DFT results

r2SCAN ΔSCF run on monoclinic HfO2 (space group P21/c), S_O–V_O, charge -2, on the O site with 3 Hf at 2.04 to 2.14 Å, atom: Hf with 5 O at 2.08 to 2.24 Å and 1 S at 2.41 Å, 2.1 Å from the defect (remark: such values missed their lab check, which had only other elements; the frozen core may make Hf's shifts 10 to 20% too large) finished: initial-state part of the Hf 4f shift (relative to the perfect crystal) = -0.89 eV